First-principles data

We ran GGA-PBEsol on the magnesium silver indium selenide Mg2AgInSe4 (space group #121) and found that its bulk modulus is 50 GPa.
When intermetallic TiIr2Al8 (space group #71) is calculated with PET-MAD-S 1.6 (machine-learned potential), the bulk modulus is 121 GPa.